Simulation summary

metallic rhodium (No. 225), pulled along [111] under a steady isostatic pressure of 4 GPa, otherwise free to deform, stress and strain zeroed after pressurization
functional: r2SCAN meta-GGA
remark: run without spin, though a magnetic state lies lower at the highest stress
length of the most stretched Rh–Rh bond at 0% tensile strain: 2.675 Å
length of the most stretched Rh–Rh bond at 1% tensile strain: 2.691 Å
length of the most stretched Rh–Rh bond at 2.5% tensile strain: 2.715 Å
length of the most stretched Rh–Rh bond at 5% tensile strain: 2.757 Å
length of the most stretched Rh–Rh bond at 7.5% tensile strain: 2.799 Å